Calculated properties

a-InGaZnO4, In atom (neighbours O at 2.07, 2.16, 2.18, 2.20 and 2.52 Å; H at 1.86 Å; nearest metal Ga at 3.01 Å; 1.86 Å from the defect) at an O vacancy holding one H (charge -1; as H on metal; the missing O was bonded to 3 In; nearest metals In at 1.9 Å, In at 2.0 Å, In at 2.2 Å, Zn at 3.0 Å and In at 3.1 Å) by r²SCAN (remark: not checked against measurements; a learned potential made the glass; it may ionize in a larger cell; metals trap two of the electrons, and in HSE06 such forms are almost never as stable as charge +1; without the cell's charged background, about 0.2 eV higher per unit of positive charge; with the core hole its sign may differ) → initial-state In 1s binding-energy shift (relative to its element's mean in the defect-free film) 0.09 eV, initial-state In 1s binding-energy shift (relative to the same atom without the defect) 0.62 eV